Relaxed structures from a DFT study of the ligand transfer F* + BCl3 → Cl* + BFCl2, which hands Cl to a top Al atom (originally bonded to 2 O and 2 F) on fluorinated α-Al2O3(0001), with 10.2 F per nm²

They can include metastable forms and reference structures, such as a clean host or a free molecule. Learned potentials proposed many of the starting structures, and made any amorphous part.

A slab (Al56BCl3F28O70), relaxed in r2SCAN+rVV10 with the first 42 atoms held:
158
Lattice="12.5758 0 0 -6.2879 10.891 0 0 0 27.5" pbc="T T F"
F 8.126 1.446 6.001
F 3.639 3.002 6.001
F -0.848 4.56 6
F 7.23 6.113 6.001
F 2.74 7.672 6
F -1.755 9.225 6
F 6.331 10.783 6
Al 0.031 0.167 7.603
Al 8.114 1.724 7.604
Al 3.624 3.28 7.603
Al -0.867 4.836 7.604
Al 7.217 6.391 7.604
Al 2.726 7.947 7.604
Al -1.766 9.503 7.603
F 8.436 0.029 8.319
F 3.944 1.584 8.319
F -0.547 3.14 8.318
F 7.538 4.697 8.318
F 3.046 6.253 8.318
F -1.445 7.808 8.318
F 6.639 9.364 8.318
O 11.106 0.622 8.385
O 1.325 1.072 8.357
O 6.614 2.178 8.385
O 9.409 2.628 8.357
O 2.123 3.734 8.385
O 4.918 4.184 8.357
O -2.368 5.29 8.385
O 0.427 5.74 8.357
O 5.716 6.846 8.385
O -4.065 7.295 8.357
O 1.225 8.402 8.385
O 4.02 8.852 8.357
O -3.267 9.957 8.384
O -0.472 10.407 8.357
Al 5.508 1.033 9.221
Al 1.017 2.589 9.221
Al 9.102 4.145 9.221
Al 4.61 5.701 9.221
Al 0.118 7.257 9.221
Al -4.372 8.813 9.221
Al 3.712 10.369 9.221
Al 2.663 0.47 9.542
Al 10.746 2.025 9.543
Al 6.256 3.581 9.543
Al 1.764 5.138 9.542
Al -2.727 6.693 9.541
Al 5.357 8.249 9.542
Al 0.866 9.805 9.544
O 4.29 0.109 10.469
O 6.813 0.525 10.491
O 9.608 0.9 10.471
O -0.202 1.665 10.467
O 2.322 2.082 10.487
O 5.12 2.455 10.467
O 7.882 3.22 10.47
O 10.406 3.635 10.487
O 0.627 4.012 10.466
O 3.39 4.779 10.467
O 5.915 5.194 10.485
O 8.712 5.566 10.464
O -1.101 6.334 10.466
O 1.423 6.751 10.489
O 4.219 7.124 10.467
O 6.984 7.89 10.464
O -3.067 8.306 10.486
O -0.27 8.68 10.469
O 2.491 9.446 10.47
O 5.016 9.861 10.487
O -4.761 10.236 10.465
Al 0.015 0.009 11.292
Al 8.097 1.565 11.304
Al 3.609 3.122 11.294
Al -0.885 4.678 11.292
Al 7.201 6.234 11.291
Al 2.71 7.79 11.297
Al -1.781 9.345 11.297
Al 5.377 1.029 11.824
Al 0.886 2.586 11.819
Al 8.966 4.139 11.82
Al 4.476 5.698 11.819
Al -0.013 7.255 11.822
Al -4.503 8.81 11.817
Al 3.576 10.367 11.823
O 11.152 0.516 12.629
O 1.104 0.929 12.648
O 3.864 1.695 12.648
O 6.665 2.069 12.634
O -0.626 3.25 12.649
O 2.17 3.627 12.627
O 4.694 4.044 12.644
O 7.454 4.806 12.647
O -2.321 5.178 12.621
O 0.204 5.597 12.647
O 5.762 6.74 12.624
O 8.287 7.154 12.64
O 1.27 8.297 12.637
O 3.795 8.71 12.649
O 6.562 9.476 12.644
O -3.217 9.85 12.627
O 8.356 0.14 12.666
O 9.187 2.484 12.656
O 2.965 6.364 12.652
O -1.525 7.919 12.651
O -0.692 10.264 12.656
Al 2.731 0.57 13.58
Al 10.815 2.125 13.578
Al 6.318 3.682 13.583
Al 1.829 5.237 13.579
Al -2.667 6.791 13.574
Al 5.425 8.35 13.571
Al 0.929 9.908 13.595
Al 12.464 0.007 13.885
Al 7.965 1.564 13.908
Al 3.477 3.12 13.887
Al -1.016 4.67 13.883
Al 7.066 6.231 13.882
Al 2.576 7.786 13.894
Al -1.913 9.339 13.892
O 2.369 1.978 14.732
O 10.454 3.53 14.735
O 5.96 5.093 14.732
O -1.33 6.184 14.747
O 1.467 6.644 14.736
O -3.024 8.199 14.731
O 5.069 9.754 14.719
O 6.848 0.428 14.755
F 9.529 1.003 14.832
O -0.422 1.521 14.76
F 5.053 2.579 14.774
O 7.667 3.089 14.768
F 0.551 4.126 14.8
O 3.171 4.635 14.76
F 8.639 5.691 14.77
F 4.141 7.238 14.804
O 6.763 7.746 14.755
F -0.35 8.782 14.823
O 2.274 9.302 14.773
F -4.838 10.347 14.801
O -2.219 10.854 14.76
Al 5.342 0.883 15.535
Al 0.87 2.43 15.515
Al 8.959 4.006 15.511
Al 4.461 5.542 15.517
Al -0.041 7.076 15.513
Al -4.523 8.65 15.515
Al 3.58 10.199 15.514
F 5.132 1.286 17.099
F 0.841 2.704 17.119
F 8.954 4.422 17.086
F 4.445 5.818 17.121
F -0.103 7.238 17.131
F -4.539 8.919 17.12
F 3.698 10.385 17.133
Cl 8.118 1.801 18.122
Cl 0.76 9.85 18.106
B 8.046 0.201 18.825
Cl 2.611 10.761 20.291

A slab (Al56BCl3F28O70), relaxed in r2SCAN+rVV10 with the first 42 atoms held:
158
Lattice="12.5758 0 0 -6.2879 10.891 0 0 0 27.5" pbc="T T F"
F 8.126 1.446 6.001
F 3.639 3.002 6.001
F -0.848 4.56 6
F 7.23 6.113 6.001
F 2.74 7.672 6
F -1.755 9.225 6
F 6.331 10.783 6
Al 0.031 0.167 7.603
Al 8.114 1.724 7.604
Al 3.624 3.28 7.603
Al -0.867 4.836 7.604
Al 7.217 6.391 7.604
Al 2.726 7.947 7.604
Al -1.766 9.503 7.603
F 8.436 0.029 8.319
F 3.944 1.584 8.319
F -0.547 3.14 8.318
F 7.538 4.697 8.318
F 3.046 6.253 8.318
F -1.445 7.808 8.318
F 6.639 9.364 8.318
O 11.106 0.622 8.385
O 1.325 1.072 8.357
O 6.614 2.178 8.385
O 9.409 2.628 8.357
O 2.123 3.734 8.385
O 4.918 4.184 8.357
O -2.368 5.29 8.385
O 0.427 5.74 8.357
O 5.716 6.846 8.385
O -4.065 7.295 8.357
O 1.225 8.402 8.385
O 4.02 8.852 8.357
O -3.267 9.957 8.384
O -0.472 10.407 8.357
Al 5.508 1.033 9.221
Al 1.017 2.589 9.221
Al 9.102 4.145 9.221
Al 4.61 5.701 9.221
Al 0.118 7.257 9.221
Al -4.372 8.813 9.221
Al 3.712 10.369 9.221
Al 2.663 0.469 9.543
Al 10.747 2.025 9.542
Al 6.255 3.581 9.542
Al 1.764 5.138 9.541
Al -2.727 6.694 9.543
Al 5.358 8.249 9.542
Al 0.865 9.805 9.544
O 4.289 0.108 10.472
O 6.812 0.524 10.488
O 9.61 0.9 10.467
O -0.202 1.665 10.469
O 2.322 2.081 10.487
O 5.118 2.454 10.466
O 7.882 3.221 10.467
O 10.406 3.637 10.486
O 0.627 4.011 10.465
O 3.39 4.778 10.464
O 5.916 5.193 10.485
O 8.711 5.567 10.466
O -1.102 6.335 10.467
O 1.423 6.75 10.486
O 4.22 7.124 10.464
O 6.985 7.891 10.467
O -3.067 8.307 10.492
O -0.272 8.68 10.47
O 2.493 9.445 10.468
O 5.017 9.861 10.488
O -4.76 10.236 10.47
Al 0.015 0.009 11.298
Al 8.098 1.565 11.295
Al 3.607 3.122 11.292
Al -0.884 4.678 11.292
Al 7.2 6.234 11.293
Al 2.71 7.788 11.293
Al -1.781 9.345 11.305
Al 5.374 1.029 11.822
Al 0.883 2.585 11.82
Al 8.967 4.142 11.82
Al 4.478 5.698 11.817
Al -0.016 7.256 11.822
Al -4.502 8.811 11.824
Al 3.58 10.365 11.82
O 11.155 0.514 12.629
O 6.663 2.068 12.627
O 9.187 2.485 12.647
O -0.629 3.25 12.648
O 2.169 3.626 12.624
O 4.693 4.043 12.641
O 7.456 4.806 12.65
O -2.324 5.184 12.626
O 0.201 5.598 12.643
O 2.967 6.363 12.645
O 5.763 6.738 12.622
O 8.289 7.153 12.648
O 1.272 8.296 12.628
O 3.798 8.709 12.648
O -3.218 9.852 12.643
O 8.358 0.139 12.651
O 1.104 0.93 12.655
O 3.861 1.695 12.65
O -1.525 7.922 12.66
O 6.562 9.476 12.652
O -0.694 10.265 12.659
Al 2.73 0.574 13.589
Al 10.812 2.125 13.578
Al 6.317 3.679 13.58
Al 1.829 5.237 13.572
Al -2.666 6.796 13.583
Al 5.424 8.349 13.576
Al 0.935 9.904 13.579
Al 12.461 0.005 13.893
Al 7.969 1.562 13.889
Al 3.474 3.121 13.884
Al -1.02 4.674 13.884
Al 7.066 6.226 13.885
Al 2.581 7.785 13.886
Al -1.913 9.345 13.911
O 6.865 0.417 14.738
O 2.364 1.985 14.74
O 10.451 3.532 14.731
O 5.958 5.088 14.73
O 1.473 6.642 14.719
O 6.757 7.743 14.748
O -3.029 8.204 14.745
O 5.062 9.756 14.733
F 9.535 1.013 14.802
O -0.424 1.522 14.761
F 5.046 2.578 14.768
O 7.662 3.077 14.759
F 0.552 4.133 14.784
O 3.169 4.635 14.756
F 8.633 5.681 14.802
O -1.326 6.188 14.758
F 4.142 7.234 14.803
F -0.35 8.778 14.829
O 2.273 9.299 14.761
F -4.839 10.344 14.823
O -2.209 10.872 14.778
Al 5.376 0.893 15.524
Al 0.859 2.443 15.51
Al 8.952 3.985 15.516
Al 4.459 5.538 15.516
Al -0.023 7.074 15.512
Al -4.536 8.64 15.528
Al 3.563 10.209 15.515
F 5.468 1.402 17.077
F 0.77 2.783 17.101
F 8.938 4.259 17.12
F 4.44 5.799 17.122
F 0.019 7.221 17.132
F -4.652 8.81 17.142
F 3.54 10.484 17.119
Cl -1.601 9.479 17.971
Cl 2.611 0.784 18.279
B -2.239 10.869 18.84
Cl 4.819 0.482 20.302

A slab (Al56BCl3F28O70), relaxed in r2SCAN+rVV10 with the first 42 atoms held:
158
Lattice="12.5758 0 0 -6.2879 10.891 0 0 0 27.5" pbc="T T F"
F 8.126 1.446 6.001
F 3.639 3.002 6.001
F -0.848 4.56 6
F 7.23 6.113 6.001
F 2.74 7.672 6
F -1.755 9.225 6
F 6.331 10.783 6
Al 0.031 0.167 7.603
Al 8.114 1.724 7.604
Al 3.624 3.28 7.603
Al -0.867 4.836 7.604
Al 7.217 6.391 7.604
Al 2.726 7.947 7.604
Al -1.766 9.503 7.603
F 8.436 0.029 8.319
F 3.944 1.584 8.319
F -0.547 3.14 8.318
F 7.538 4.697 8.318
F 3.046 6.253 8.318
F -1.445 7.808 8.318
F 6.639 9.364 8.318
O 11.106 0.622 8.385
O 1.325 1.072 8.357
O 6.614 2.178 8.385
O 9.409 2.628 8.357
O 2.123 3.734 8.385
O 4.918 4.184 8.357
O -2.368 5.29 8.385
O 0.427 5.74 8.357
O 5.716 6.846 8.385
O -4.065 7.295 8.357
O 1.225 8.402 8.385
O 4.02 8.852 8.357
O -3.267 9.957 8.384
O -0.472 10.407 8.357
Al 5.508 1.033 9.221
Al 1.017 2.589 9.221
Al 9.102 4.145 9.221
Al 4.61 5.701 9.221
Al 0.118 7.257 9.221
Al -4.372 8.813 9.221
Al 3.712 10.369 9.221
Al 2.663 0.47 9.542
Al 10.746 2.025 9.543
Al 6.256 3.582 9.543
Al 1.764 5.138 9.542
Al -2.728 6.693 9.543
Al 5.358 8.249 9.543
Al 0.866 9.806 9.543
O 4.29 0.108 10.468
O 6.814 0.523 10.488
O 9.609 0.9 10.469
O -0.203 1.666 10.468
O 2.32 2.082 10.484
O 5.12 2.455 10.464
O 7.883 3.222 10.467
O 10.406 3.637 10.487
O 0.626 4.012 10.466
O 3.389 4.779 10.464
O 5.916 5.195 10.486
O 8.712 5.568 10.468
O -1.101 6.334 10.468
O 1.423 6.75 10.488
O 4.221 7.124 10.467
O 6.984 7.89 10.468
O -3.068 8.306 10.489
O -0.27 8.68 10.468
O 2.493 9.445 10.469
O 5.017 9.861 10.489
O -4.761 10.235 10.468
Al 0.015 0.01 11.295
Al 8.097 1.566 11.298
Al 3.608 3.122 11.291
Al -0.885 4.678 11.294
Al 7.201 6.232 11.297
Al 2.71 7.789 11.296
Al -1.78 9.345 11.295
Al 5.377 1.032 11.823
Al 0.885 2.587 11.819
Al 8.964 4.141 11.823
Al 4.478 5.698 11.818
Al -0.013 7.254 11.821
Al -4.504 8.81 11.821
Al 3.579 10.366 11.822
O 11.154 0.514 12.631
O 1.102 0.93 12.65
O 3.855 1.694 12.63
O 6.672 2.068 12.62
O 2.17 3.626 12.627
O 4.693 4.046 12.636
O -2.322 5.182 12.627
O 0.204 5.597 12.649
O 5.763 6.739 12.63
O 8.288 7.153 12.65
O 1.273 8.295 12.631
O -3.219 9.853 12.634
O 8.358 0.139 12.658
O 9.19 2.485 12.652
O -0.626 3.251 12.652
O 7.452 4.803 12.655
O 2.968 6.364 12.651
O -1.526 7.921 12.65
O 3.798 8.709 12.652
O 6.561 9.474 12.653
O -0.694 10.268 12.658
Al 2.731 0.579 13.573
Al 10.814 2.125 13.58
Al 6.307 3.667 13.593
Al 1.834 5.233 13.575
Al -2.663 6.795 13.578
Al 5.425 8.348 13.579
Al 0.934 9.908 13.584
Al 12.461 0.006 13.891
Al 7.968 1.568 13.893
Al 3.49 3.113 13.883
Al -1.016 4.672 13.886
Al 7.067 6.223 13.89
Al 2.579 7.784 13.89
Al -1.915 9.348 13.891
O 6.865 0.433 14.746
O 2.373 1.979 14.731
F 5.061 2.555 14.707
O 10.455 3.532 14.735
O 5.958 5.087 14.738
O 1.473 6.64 14.732
O -3.019 8.204 14.735
O 5.064 9.755 14.734
F 9.535 1.011 14.812
O -0.421 1.522 14.763
O 7.667 3.082 14.768
F 0.549 4.125 14.807
O 3.171 4.628 14.758
F 8.637 5.684 14.8
O -1.324 6.188 14.758
F 4.142 7.233 14.811
O 6.764 7.742 14.763
F -0.344 8.781 14.796
O 2.27 9.299 14.767
F -4.84 10.348 14.808
O -2.22 10.873 14.769
Al 0.872 2.432 15.51
Al 8.957 3.99 15.518
Al 4.458 5.536 15.517
Al -0.028 7.086 15.509
Al -4.521 8.652 15.515
Al 3.564 10.207 15.518
Al 5.385 0.766 15.621
F 5.33 1.951 16.977
F 0.877 2.683 17.119
F 8.964 4.3 17.117
F 4.441 5.779 17.127
F -0.046 7.314 17.122
F -4.521 8.926 17.12
F 3.566 10.449 17.128
Cl -0.697 10.314 17.471
B 5.818 1.236 18.277
Cl 7.53 1.609 18.472
Cl 4.669 1.521 19.564

A slab (Al56BCl3F28O70), relaxed in r2SCAN+rVV10 with the first 42 atoms held:
158
Lattice="12.5758 0 0 -6.2879 10.891 0 0 0 27.5" pbc="T T F"
F 8.126 1.446 6.001
F 3.639 3.002 6.001
F -0.848 4.56 6
F 7.23 6.113 6.001
F 2.74 7.672 6
F -1.755 9.225 6
F 6.331 10.783 6
Al 0.031 0.167 7.603
Al 8.114 1.724 7.604
Al 3.624 3.28 7.603
Al -0.867 4.836 7.604
Al 7.217 6.391 7.604
Al 2.726 7.947 7.604
Al -1.766 9.503 7.603
F 8.436 0.029 8.319
F 3.944 1.584 8.319
F -0.547 3.14 8.318
F 7.538 4.697 8.318
F 3.046 6.253 8.318
F -1.445 7.808 8.318
F 6.639 9.364 8.318
O 11.106 0.622 8.385
O 1.325 1.072 8.357
O 6.614 2.178 8.385
O 9.409 2.628 8.357
O 2.123 3.734 8.385
O 4.918 4.184 8.357
O -2.368 5.29 8.385
O 0.427 5.74 8.357
O 5.716 6.846 8.385
O -4.065 7.295 8.357
O 1.225 8.402 8.385
O 4.02 8.852 8.357
O -3.267 9.957 8.384
O -0.472 10.407 8.357
Al 5.508 1.033 9.221
Al 1.017 2.589 9.221
Al 9.102 4.145 9.221
Al 4.61 5.701 9.221
Al 0.118 7.257 9.221
Al -4.372 8.813 9.221
Al 3.712 10.369 9.221
Al 2.663 0.47 9.542
Al 10.746 2.025 9.543
Al 6.256 3.581 9.543
Al 1.764 5.138 9.542
Al -2.727 6.693 9.541
Al 5.357 8.249 9.542
Al 0.866 9.805 9.544
O 4.291 0.109 10.469
O 6.813 0.525 10.491
O 9.608 0.899 10.471
O -0.202 1.666 10.467
O 2.322 2.082 10.487
O 5.12 2.455 10.467
O 7.882 3.22 10.47
O 10.406 3.635 10.487
O 0.627 4.012 10.466
O 3.39 4.779 10.467
O 5.915 5.194 10.485
O 8.712 5.566 10.464
O -1.101 6.335 10.466
O 1.423 6.751 10.489
O 4.219 7.124 10.467
O 6.984 7.89 10.464
O -3.067 8.305 10.486
O -0.27 8.68 10.468
O 2.491 9.446 10.47
O 5.016 9.861 10.487
O -4.761 10.236 10.465
Al 0.015 0.009 11.292
Al 8.097 1.565 11.304
Al 3.609 3.122 11.294
Al -0.885 4.678 11.292
Al 7.201 6.234 11.291
Al 2.71 7.79 11.297
Al -1.781 9.345 11.297
Al 5.377 1.029 11.824
Al 0.886 2.586 11.819
Al 8.966 4.139 11.82
Al 4.476 5.698 11.819
Al -0.013 7.255 11.822
Al -4.503 8.81 11.817
Al 3.576 10.367 11.823
O 11.152 0.517 12.628
O 1.104 0.929 12.648
O 3.864 1.696 12.647
O 6.665 2.069 12.634
O -0.626 3.25 12.65
O 2.17 3.627 12.627
O 4.694 4.044 12.644
O 7.454 4.806 12.647
O -2.321 5.178 12.622
O 0.204 5.597 12.647
O 5.762 6.74 12.624
O 8.287 7.154 12.64
O 1.27 8.297 12.637
O 3.795 8.709 12.649
O 6.561 9.475 12.644
O -3.217 9.85 12.627
O 8.355 0.14 12.666
O 9.187 2.484 12.656
O 2.965 6.364 12.652
O -1.524 7.919 12.652
O -0.692 10.264 12.656
Al 2.732 0.57 13.578
Al 10.815 2.125 13.578
Al 6.318 3.682 13.583
Al 1.829 5.237 13.58
Al -2.667 6.791 13.575
Al 5.425 8.35 13.572
Al 0.929 9.909 13.595
Al 12.463 0.007 13.884
Al 7.965 1.564 13.908
Al 3.477 3.12 13.887
Al -1.015 4.67 13.883
Al 7.066 6.231 13.882
Al 2.576 7.786 13.894
Al -1.914 9.339 13.892
O 2.369 1.978 14.73
O 10.454 3.53 14.735
O 5.96 5.093 14.732
O -1.329 6.184 14.748
O 1.467 6.644 14.736
O -3.023 8.199 14.732
O 5.069 9.754 14.718
O 6.847 0.428 14.755
F 9.529 1.003 14.832
O -0.422 1.521 14.759
F 5.054 2.58 14.774
O 7.667 3.089 14.767
F 0.551 4.125 14.803
O 3.17 4.634 14.76
F 8.639 5.691 14.771
F 4.141 7.237 14.805
O 6.763 7.746 14.756
F -0.351 8.783 14.823
O 2.274 9.302 14.773
F -4.838 10.346 14.797
O -2.219 10.855 14.759
Al 5.342 0.884 15.534
Al 0.87 2.427 15.517
Al 8.959 4.005 15.511
Al 4.461 5.542 15.518
Al -0.04 7.077 15.513
Al -4.523 8.652 15.514
Al 3.58 10.199 15.514
F 5.133 1.285 17.099
F 0.842 2.688 17.123
F 8.952 4.422 17.086
F 4.443 5.815 17.122
F -0.101 7.237 17.131
F -4.54 8.941 17.116
F 3.698 10.385 17.133
Cl 8.121 1.801 18.122
Cl 0.764 9.849 18.103
B 8.046 0.201 18.826
Cl 2.612 10.76 20.291

A slab (Al56BCl3F28O70), relaxed in r2SCAN+rVV10 with the first 42 atoms held:
158
Lattice="12.5758 0 0 -6.2879 10.891 0 0 0 27.5" pbc="T T F"
F 8.126 1.446 6.001
F 3.639 3.002 6.001
F -0.848 4.56 6
F 7.23 6.113 6.001
F 2.74 7.672 6
F -1.755 9.225 6
F 6.331 10.783 6
Al 0.031 0.167 7.603
Al 8.114 1.724 7.604
Al 3.624 3.28 7.603
Al -0.867 4.836 7.604
Al 7.217 6.391 7.604
Al 2.726 7.947 7.604
Al -1.766 9.503 7.603
F 8.436 0.029 8.319
F 3.944 1.584 8.319
F -0.547 3.14 8.318
F 7.538 4.697 8.318
F 3.046 6.253 8.318
F -1.445 7.808 8.318
F 6.639 9.364 8.318
O 11.106 0.622 8.385
O 1.325 1.072 8.357
O 6.614 2.178 8.385
O 9.409 2.628 8.357
O 2.123 3.734 8.385
O 4.918 4.184 8.357
O -2.368 5.29 8.385
O 0.427 5.74 8.357
O 5.716 6.846 8.385
O -4.065 7.295 8.357
O 1.225 8.402 8.385
O 4.02 8.852 8.357
O -3.267 9.957 8.384
O -0.472 10.407 8.357
Al 5.508 1.033 9.221
Al 1.017 2.589 9.221
Al 9.102 4.145 9.221
Al 4.61 5.701 9.221
Al 0.118 7.257 9.221
Al -4.372 8.813 9.221
Al 3.712 10.369 9.221
Al 2.662 0.47 9.543
Al 10.747 2.025 9.543
Al 6.256 3.581 9.543
Al 1.765 5.138 9.542
Al -2.727 6.693 9.543
Al 5.357 8.249 9.542
Al 0.866 9.805 9.542
O 4.289 0.111 10.468
O 6.813 0.526 10.488
O 9.61 0.9 10.467
O -0.203 1.665 10.469
O 2.321 2.082 10.488
O 5.119 2.456 10.468
O 7.883 3.222 10.468
O 10.406 3.638 10.488
O 0.627 4.012 10.467
O 3.392 4.776 10.468
O 5.916 5.192 10.487
O 8.712 5.567 10.467
O -1.101 6.334 10.467
O 1.422 6.75 10.486
O 4.221 7.123 10.465
O 6.985 7.89 10.467
O -3.068 8.305 10.488
O -0.272 8.679 10.466
O 2.492 9.446 10.466
O 5.017 9.862 10.487
O -4.763 10.235 10.468
Al 0.014 0.009 11.298
Al 8.099 1.566 11.296
Al 3.608 3.121 11.296
Al -0.883 4.678 11.294
Al 7.2 6.234 11.294
Al 2.709 7.789 11.294
Al -1.782 9.346 11.295
Al 5.376 1.031 11.822
Al 0.885 2.585 11.82
Al 8.969 4.142 11.821
Al 4.478 5.699 11.822
Al -0.014 7.255 11.82
Al -4.507 8.81 11.822
Al 3.58 10.365 11.82
O 11.152 0.514 12.631
O 3.863 1.698 12.649
O 6.664 2.073 12.627
O 2.17 3.627 12.628
O -2.321 5.183 12.629
O 0.202 5.598 12.648
O 2.961 6.363 12.637
O 5.77 6.738 12.621
O 8.291 7.154 12.65
O 1.272 8.294 12.628
O 3.797 8.71 12.645
O -3.22 9.851 12.63
O -0.694 10.264 12.647
O 8.357 0.139 12.651
O 1.102 0.929 12.651
O 9.188 2.485 12.651
O -0.626 3.251 12.651
O 4.696 4.045 12.657
O 7.459 4.807 12.654
O -1.524 7.92 12.652
O 6.557 9.472 12.655
Al 2.729 0.573 13.579
Al 10.814 2.126 13.579
Al 6.323 3.683 13.583
Al 1.829 5.243 13.571
Al -2.66 6.795 13.58
Al 5.415 8.34 13.587
Al 0.934 9.903 13.577
Al 12.457 0.002 13.892
Al 7.966 1.561 13.89
Al 3.474 3.121 13.891
Al -1.016 4.674 13.889
Al 7.073 6.235 13.886
Al 2.587 7.78 13.888
Al -1.912 9.344 13.89
O 6.856 0.42 14.727
O 2.367 1.981 14.735
O 10.452 3.532 14.734
O 5.971 5.102 14.741
O 1.47 6.646 14.731
O -3.02 8.203 14.735
O 5.06 9.754 14.738
F 9.53 1.01 14.811
O -0.424 1.52 14.764
F 5.045 2.561 14.797
O 7.661 3.077 14.764
F 0.548 4.126 14.803
O 3.16 4.648 14.756
F 8.637 5.681 14.806
O -1.321 6.189 14.763
F 4.158 7.212 14.752
O 6.767 7.748 14.761
F -0.349 8.792 14.807
O 2.272 9.296 14.761
F -4.84 10.349 14.81
O -2.218 10.862 14.757
Al 5.363 0.862 15.537
Al 0.866 2.433 15.515
Al 8.953 3.986 15.516
Al -0.028 7.097 15.515
Al -4.52 8.654 15.517
Al 3.559 10.206 15.518
Al 4.476 5.46 15.568
F 4.645 4.23 16.965
F 0.85 2.718 17.118
F 8.944 4.247 17.124
F 4.386 6.411 17.064
F -0.03 7.354 17.123
F -4.544 8.905 17.126
F 3.541 10.457 17.127
Cl 5.377 1.075 17.586
B 4.556 5.19 18.111
Cl 6.104 5.37 18.913
Cl 3.048 5.007 18.984

A slab (Al56BCl3F28O70), relaxed in r2SCAN+rVV10 with the first 42 atoms held:
158
Lattice="12.5758 0 0 -6.2879 10.891 0 0 0 27.5" pbc="T T F"
F 8.126 1.446 6.001
F 3.639 3.002 6.001
F -0.848 4.56 6
F 7.23 6.113 6.001
F 2.74 7.672 6
F -1.755 9.225 6
F 6.331 10.783 6
Al 0.031 0.167 7.603
Al 8.114 1.724 7.604
Al 3.624 3.28 7.603
Al -0.867 4.836 7.604
Al 7.217 6.391 7.604
Al 2.726 7.947 7.604
Al -1.766 9.503 7.603
F 8.436 0.029 8.319
F 3.944 1.584 8.319
F -0.547 3.14 8.318
F 7.538 4.697 8.318
F 3.046 6.253 8.318
F -1.445 7.808 8.318
F 6.639 9.364 8.318
O 11.106 0.622 8.385
O 1.325 1.072 8.357
O 6.614 2.178 8.385
O 9.409 2.628 8.357
O 2.123 3.734 8.385
O 4.918 4.184 8.357
O -2.368 5.29 8.385
O 0.427 5.74 8.357
O 5.716 6.846 8.385
O -4.065 7.295 8.357
O 1.225 8.402 8.385
O 4.02 8.852 8.357
O -3.267 9.957 8.384
O -0.472 10.407 8.357
Al 5.508 1.033 9.221
Al 1.017 2.589 9.221
Al 9.102 4.145 9.221
Al 4.61 5.701 9.221
Al 0.118 7.257 9.221
Al -4.372 8.813 9.221
Al 3.712 10.369 9.221
Al 2.662 0.469 9.543
Al 10.748 2.026 9.542
Al 6.256 3.582 9.542
Al 1.765 5.138 9.542
Al -2.728 6.693 9.543
Al 5.357 8.249 9.542
Al 0.866 9.805 9.541
O 4.288 0.111 10.467
O 6.812 0.527 10.488
O 9.611 0.902 10.467
O -0.202 1.666 10.469
O 2.321 2.082 10.489
O 5.119 2.456 10.468
O 7.882 3.222 10.469
O 10.407 3.638 10.488
O 0.628 4.012 10.468
O 3.392 4.775 10.468
O 5.916 5.19 10.488
O 8.711 5.567 10.47
O -1.101 6.333 10.469
O 1.422 6.75 10.485
O 4.222 7.122 10.464
O 6.985 7.89 10.468
O -3.068 8.304 10.487
O -0.271 8.68 10.466
O 2.491 9.448 10.463
O 5.018 9.863 10.485
O -4.763 10.235 10.468
Al 0.014 0.009 11.297
Al 8.099 1.566 11.294
Al 3.609 3.121 11.296
Al -0.883 4.677 11.295
Al 7.197 6.234 11.299
Al 2.711 7.791 11.292
Al -1.783 9.345 11.292
Al 5.377 1.032 11.821
Al 0.886 2.586 11.821
Al 8.967 4.143 11.821
Al 4.478 5.699 11.823
Al -0.012 7.254 11.819
Al -4.511 8.808 11.824
Al 3.58 10.366 11.817
O 8.357 0.141 12.648
O 11.154 0.515 12.629
O 3.864 1.698 12.648
O 6.663 2.073 12.63
O 2.171 3.628 12.634
O -2.321 5.181 12.631
O 2.959 6.363 12.633
O 5.772 6.734 12.621
O 1.271 8.295 12.628
O 3.794 8.717 12.635
O -3.221 9.849 12.627
O -0.695 10.264 12.648
O 1.103 0.929 12.652
O 9.187 2.487 12.652
O -0.625 3.251 12.653
O 4.697 4.043 12.658
O 7.458 4.804 12.662
O 0.204 5.597 12.651
O 8.291 7.151 12.652
O -1.524 7.918 12.651
O 6.555 9.471 12.658
Al 2.729 0.573 13.574
Al 10.814 2.124 13.579
Al 6.321 3.683 13.59
Al 1.837 5.245 13.577
Al -2.661 6.793 13.577
Al 5.406 8.336 13.594
Al 0.936 9.902 13.572
Al 12.457 -0.001 13.891
Al 7.969 1.562 13.887
Al 3.478 3.126 13.893
Al -1.012 4.674 13.889
Al 7.062 6.23 13.896
Al 2.59 7.784 13.885
Al -1.914 9.339 13.884
O 6.862 0.417 14.728
O 2.374 1.979 14.736
O 10.457 3.532 14.735
O 1.473 6.648 14.73
F 4.168 7.245 14.702
O -3.019 8.2 14.734
O 5.06 9.759 14.74
F 9.534 1.014 14.8
O -0.421 1.519 14.763
F 5.051 2.536 14.791
O 7.66 3.073 14.771
F 0.549 4.124 14.813
O 3.172 4.647 14.768
O 5.96 5.093 14.756
F 8.635 5.677 14.815
O -1.32 6.189 14.762
O 6.768 7.747 14.763
F -0.35 8.794 14.808
O 2.272 9.3 14.759
F -4.839 10.349 14.813
O -2.222 10.855 14.755
Al 5.364 0.847 15.522
Al 0.87 2.43 15.509
Al 8.957 3.983 15.512
Al -0.027 7.101 15.509
Al -4.519 8.653 15.514
Al 3.56 10.205 15.519
Al 4.469 5.493 15.605
F 4.666 3.944 16.913
F 4.353 6.356 17.019
F 0.876 2.684 17.12
F 8.953 4.231 17.125
F -0.04 7.352 17.12
F -4.526 8.897 17.125
F 3.532 10.51 17.12
Cl 5.366 0.981 17.591
B 4.721 4.181 18.279
Cl 6.267 4.52 18.933
Cl 3.253 4.012 19.142
